Simulation summary

Calculations on face-centered cubic elemental antimony with PW91 yield a DOS within ~0.2 eV of E_F of 0.696 states/eV per atom and an average electron speed at the Fermi level of 13.91 10⁵ m/s.

With B3LYP, we obtain for cubic zirconium orthosilicate (ZrSiO4) in F-43m, No. 216 (-1.5% biaxial strain parallel to (110)) a calculated smallest direct gap of 6.641 eV.